crystal; space group; case; theory; remark; electron affinity χ [eV]
OsBiSe; P2_1/c; (010) facet, 16.0 Å slab; PBEsol; -; 4.41
ordered HgSe0.4Te0.6; I-4m2; (100) facet, 6.8 Å slab; HSE06; -; 4.26
Ge8S3Se3Te2; Cm; sheet, 1 layer; MS1; doubtful; 3.51
In3Al2NP4; Cm; (010) facet, 5.9 Å slab; HSE06; -; 4.30
MgGa2GeN4; I-42m; (100) facet, 11.4 Å slab; HSE06; -; 5.61
K2TiBr4I2; C2/m; (001) facet, 6.2 Å slab; PBEsol; -; 4.74
RhTeBr; -; O on the Br site in a sheet, 1 of 12 replaced; HISS; -; 4.47
SrCaHgAs2; Cmc2_1; (110) facet, 12.7 Å slab; HSE12s; -; 2.33